Computed values

crystal, system, theory, remark, harmonic wavenumber of the highest localised defect vibration (host immobilised) [cm^-1], net atomic charge of that N from Bader analysis [e]
N occupying the oxygen site in amorphous 5:1:6 In-Ga-Zn oxide, "charge -1, as a nitride ion, with N bonded to Ga at 1.84 Å, In at 2.11 Å, In at 2.13 Å", DFT-r2SCAN, a learned potential made the glass, 701, -1.53